ruthenium metal (P63/mmc, no. 194), Si impurity on the (0001) surface, unreconstructed stepped (01-19) slab, B-type steps (close-packed, triangular microfacet) alternating with A-type, terraces 10.5 Å wide on average, Si impurity on an outermost-layer Ru site at the centre of the terrace, 8.1 Å of step per impurity by DFT-PBEsol => height above the unrelaxed terrace -0.10 Å, shortest Si-Ru distance 2.57 Å
pristine Cu(111), reaction HfCl4 → HfCl3* + Cl* at a full inhibitor layer of ethanol (bound by EtOH → C2H5O* + ½ H2; 4.7 per nm²), less one molecule per cell,, 1.48 nm² of surface per supercell by rev-vdW-DF2//r2SCAN+rVV10 (remark: not checked against measurements; includes a rearrangement of the surface; the inhibitors move aside, over an unknown barrier) => activation barrier (from the adsorbed state) 0.40 eV
amorphous In-Zn-O with In:Zn = 1:2, In atom (bonded to 5 O; 2.62 Å from the defect) at an O vacancy (charge +2; the missing O was bonded to 3 In and 2 Zn; nearest metals Zn at 2.2 Å, In at 2.4 Å, In at 2.4 Å, Zn at 2.4 Å and In at 2.6 Å) by DFT (r2SCAN) (remark: not checked against measurements; a learned potential made the glass; without the cell's charged background, about 0.2 eV higher per unit of positive charge; with the core hole its sign may differ) => initial-state In 1s binding-energy shift (relative to its element's mean in the defect-free film) 0.54 eV, initial-state In 1s binding-energy shift (relative to the same atom without the defect) 0.31 eV
NiAl (Pm-3m), Br migration by the interstitial mechanism, under 1 bar of Br2, as if the solution stayed dilute and no compound formed by r2SCAN + harmonic transition-state theory (remark: not checked against measurements; the small cell strains the interstitial, raising its energy; the small cell strains the saddle, raising its energy) => log10 of the permeability in atoms/(m s) (100 °C) -93.7, log10 of the permeability in atoms/(m s) (400 °C) -44.2, log10 of the permeability in atoms/(m s) (800 °C) -21.1